DFT results

cubic Ti3VNi2 (space group No. 227)
functional: r²SCAN
ρ: 6.06 g cm⁻³
E_hull (compound itself excluded from the hull): 38 meV/atom
cohesive energy Ec: 4.91 eV per atom
density of states at the Fermi level: 1.22 per eV per atom

monoclinic SrC3 (space group No. 12)
functional: r²SCAN+rVV10
ρ: 3.35 g cm⁻³
E_hull (compound itself excluded from the hull): -6 meV/atom
cohesive energy Ec: 6.41 eV per atom
density of states at the Fermi level: 0.13 per eV per atom

tetragonal BiSbO2Se (space group No. 107)
functional: r²SCAN+rVV10
ρ: 8.11 g cm⁻³
E_hull (compound itself excluded from the hull): 36 meV/atom
cohesive energy Ec: 3.83 eV per atom

triclinic Sc2Au3P4 (space group No. 2)
functional: r²SCAN+rVV10
ρ: 7.43 g cm⁻³
E_hull (compound itself excluded from the hull): 224 meV/atom
cohesive energy Ec: 4.37 eV per atom
density of states at the Fermi level: 0.17 per eV per atom

rhombohedral YFe3 (space group No. 166)
functional: r²SCAN
calculated electronic band gap: 0.00 eV

hexagonal scandium monoantimonide (ScSb) (space group No. 194)
functional: r²SCAN
ρ: 5.38 g cm⁻³
cohesive energy Ec: 4.41 eV per atom
density of states at the Fermi level: 0.167 per eV per atom
observed: ScSb (Fm-3m): cohesive energy 774 kJ/mol (heats of formation)

HfNb5C4 (space group C2/m), (11-2) surface
functional: r²SCAN
E_vac − EF: 3.83 eV

orthorhombic MgRh3 (space group No. 44)
functional: r²SCAN
modulus of rigidity (G): 93 GPa
elastic modulus: 242 GPa